Computed values

polar o-ZrO₂ with 3.12% of the cations replaced by Ca and 1.56% of the O sites left vacant as compensation, clamped to the polar phase's (001) plane at +2% biaxial strain, in its own lowest orientation, one quasi-random Zr31CaO63 cell by r2SCAN+rVV10 -> effective coordination number of Ca 5.9, mean bond length of Ca 2.317 Å, effective coordination number of Zr 6.5, mean bond length of Zr 2.150 Å, effective coordination number of O 3.3, mean bond length of O 2.152 Å
amorphous In-Zn oxide (In:Zn = 1:3), In atom (bonded to 6 O at 2.11 to 2.38 Å), defect-free, quenched sample 2 by r²SCAN (remark: such values missed their lab check, which had only other elements; a learned potential made the glass) -> quadrupole coupling C_Q of ¹¹⁵In 229 MHz, field-gradient asymmetry η 0.61
WC (tungsten carbide) in P-6m2, Mn_{W} by optB86b-vdW on r2SCAN geometries (remark: not checked against measurements) -> solution energy (against bulk Mn and bulk W) 1.09 eV
non-crystalline In–Ga–Zn oxide with [In]:[Ga]:[Zn] = 1:1:2, O atom (bonded to 1 In and 3 Zn at 2.02 to 2.17 Å), defect-free, quenched sample 2 by HSE06 on r2SCAN geometries (remark: such values missed their lab check; a learned potential made the glass) -> quadrupole coupling C_Q of ¹⁷O 1.76 MHz
amorphous InGaZnO4 of low density (5.24 g/cm³), O atom (bonded to 2 In and 1 Zn at 1.99 to 2.05 Å), defect-free, quenched sample 1 by HSE06 on r2SCAN geometries (remark: such values missed their lab check; a learned potential made the glass) -> quadrupole coupling C_Q of ¹⁷O 5.25 MHz
gas-phase dissociation guan → (CH3)2CHNCNCH(CH3)2 + NMe2, parent molecule: the neutral radical of the N,N'-diisopropyl-2-dimethylamidoguanidinato ligand by PBE0-D3(BJ)//ωB97X-D3(BJ) (remark: not checked against measurements) -> bond dissociation energy at 0 K 0.79 eV
NO-covered Al/Rh-terminated RhAl(110), 1.01 nm² cell by optB88-vdW//rev-vdW-DF2 (remark: not checked against measurements; at best metastable in rev-vdW-DF2; lies above a mixture of thinner and denser layers in rev-vdW-DF2) -> mean adsorption energy per adsorbate (negative if bound) (12.9 per nm²) -1.31 eV
gaseous Ru(CO)(PMe3), name: carbonyl(trimethylphosphine)ruthenium by binary-encounter-Bethe (BEB) theory on Hartree-Fock orbitals with an ωB97M-V threshold (remark: not checked against measurements; Hartree-Fock's electronic state may differ from DFT's; a ground state's spin is unsure) -> total electron-impact ionization cross section at 8 eV 0.657 Å², total electron-impact ionization cross section at 10 eV 1.80 Å², total electron-impact ionization cross section at 12 eV 3.11 Å², total electron-impact ionization cross section at 15 eV 5.24 Å², total electron-impact ionization cross section at 20 eV 9.81 Å², total electron-impact ionization cross section at 30 eV 16.4 Å²
the gas-phase reaction CoCp(CO) + SiF(OH)(OSiH3)2 → CoH(OSiF(OSiH3)2)Cp(CO), second reactant: a molecular model of a silanol beside a fluoride; surface modeled: silica by PW6B95-D3(BJ)//ωB97X-D3(BJ) (remark: not checked against measurements) -> activation enthalpy at 298 K (from separated reactants, singlet path) 85.2 kJ/mol
gaseous BBr, name: boron monobromide by ωB97M-V without VV10//ωB97X-D3(BJ) -> dipole moment 1.40 D, mean static electronic polarizability 6.07 Å³
perovskite-type CaSnO₃, stress-free, space group Pnma, pseudocubic axes a ≤ b ≤ c, single domain at 0 K and fixed strain by LDA -> lowest principal static permittivity 14.0, middle principal static permittivity 14.7, highest principal static permittivity 23.5
AlSc in Pm-3m, Fᵢ, most stable site, F next to 2 Al and 4 Sc, F taken from F2 gas by PBEsol on rescaled r2SCAN geometries (remark: not checked against measurements) -> solution energy (without zero-point energy) -2.92 eV, solution energy (with zero-point energy from r2SCAN) -2.92 eV
amorphous Si3N4 with 4.3 NH2 and 4.3 NH per nm², reaction [C2H3O2]* + Hf(OiPr)4 → OiPr* + [C2H3O2]Hf(OiPr)3 (Hf(OiPr)4 = tetraisopropoxohafnium) at a full inhibitor layer of acetic acid (bound by AcOH + NH2* → C2H3O2* + NH3; 4.3 per nm²), 1.16 nm² cell by r2SCAN+rVV10 (remark: not checked against measurements; its edge-sharing tetrahedra may be unusually reactive; one patch of a glass that a learned potential made; the slab has a lower form) -> transition-state energy (relative to the separated reactants) 1.29 eV, reaction energy (from the separated reactants to the adsorbed products) -0.17 eV, reaction energy (from the separated reactants to the separated products) -0.42 eV
α-cristobalite SiO₂(101) surface with 4.9 single silanol groups per nm², O atom (in C9H24HfN3O3; bonded to O and C; accepting 2 H bonds from O) of the adsorbed product of the step O-Hf(NEtMe)3* + O3 → O-Hf(NEtMe)2(NMeCHMe-OOOH)* (earlier: Hf(NEtMe)4 binds at O-H and loses NEtMe as HNEtMe), coverage 0.61 per nm² by HSE06 ΔSCF on r2SCAN+rVV10 geometries (remark: not checked against measurements; the product may have lower forms; less sure, as electrons probably drifted into a level that the hole pulls down) -> core-level O 1s binding-energy shift (relative to O bonded to O in gaseous O3) -3.24 eV
rock salt GaN with Ca on 25% of the cation sites and Hf on 25% of the cation sites, stress-free, one quasi-random Ga24Ca12Hf12N48 cell by PBEsol (remark: not checked against measurements) -> lattice constant a 4.537 Å
Mo₂N (dimolybdenum nitride) in I4₁/amd, unsupported nanowire of diameter 0.8 nm with its axis along [100], made, 18 atoms per repeat, as Mo12N6, 300 K, current along the wire by PBEsol on rescaled r2SCAN geometries (remark: not checked against measurements; partly reconstructed from the ideal cut) -> ballistic conductance (Fermi level shifted by -0.2 eV) 6.93 G₀, ballistic conductance (Fermi level shifted by -0.1 eV) 6.16 G₀, ballistic conductance (Fermi level shifted by +0.1 eV) 3.92 G₀, ballistic conductance (Fermi level shifted by +0.2 eV) 4.94 G₀
gas-phase reaction [BH2I]2 → 2 BH2I by a collision-limit estimate on ωB97M(2)//PBE0-D3(BJ) (remark: not checked against measurements) -> log10 of an upper bound on the high-pressure rate constant in s⁻¹ (200 °C) 6.7, log10 of an upper bound on the high-pressure rate constant in s⁻¹ (300 °C) 8.8, log10 of an upper bound on the high-pressure rate constant in s⁻¹ (400 °C) 10.2
3C-silicon carbide in F-43m, Alᵢ, in the lowest form on its migration path by HSE06 (remark: not checked against measurements) -> isotropic principal value of the elastic dipole (positive if it expands the crystal) (charge +3, Fermi level at the valence band top) 15.8 eV
bare α-Al2O3(0001), etch step HF(g) → F (on 1 Al) + H (on 1 O) (HF splitting its H-F bond, starting over Al and O), 1.37 nm² cell by rev-vdW-DF2//r2SCAN+rVV10 (remark: not checked against measurements) -> reaction energy (from the separated reactants to the product) -2.29 eV
wurtzite beryllia in P6₃mc, C_{Be}, charge +2 by r²SCAN -> on-site force constant of C (softest direction) 38.3 eV/Å², on-site force constant of C (intermediate direction) 39.4 eV/Å², on-site force constant of C (stiffest direction) 39.4 eV/Å²
δ-titanium mononitride, diffusion of the Sn_{Ti}-V_{Ti} complex, path: the lowest for long-range travel by PBEsol (remark: a rival form or path lies close; not checked against measurements) -> migration volume (positive if pressure raises the barrier) 6.5 Å³, slope of the migration barrier with tensile biaxial strain in the (001) plane (minimum over orientations) -305 meV/%, slope of the migration barrier with tensile biaxial strain in the (001) plane (maximum over orientations) -142 meV/%, slope of the migration barrier with tensile strain under uniaxial stress along [100] (minimum over orientations) -127 meV/%, slope of the migration barrier with tensile strain under uniaxial stress along [100] (maximum over orientations) 9 meV/%
monoclinic HfO2 in P21/c, interstitial Co, in its lowest form at each charge by DD-r2SCAN (remark: not checked against measurements) -> relaxation volume (charge +3, Fermi level at the valence band top) 6.1 Å³, relaxation volume (charge +3, Fermi level at the conduction band bottom) 9.9 Å³
the gas-phase protolysis NbCl5 + N2H4 → Nb(NH2NH)Cl4 + HCl by r2SCAN-D4//ωB97X-D3(BJ) (remark: the same calculation in ωB97M-V missed its lab check on activation energies) -> transition-state enthalpy at 298 K (relative to the separated reactants, singlet path, step 1 of 2) -26.3 kJ/mol
gas-phase reaction ZrBr(NMe2)3 → ZrBr(NMe2)2 + NMe2 by ωB97M(2)//PBE0-D3(BJ) (remark: not checked against measurements) -> bond dissociation enthalpy at 298 K 384.9 kJ/mol